Computed values

TlYSeTe (P-6m2) by r²SCAN+rVV10 => harmonic mean of the directional hole effective masses 0.255 mₑ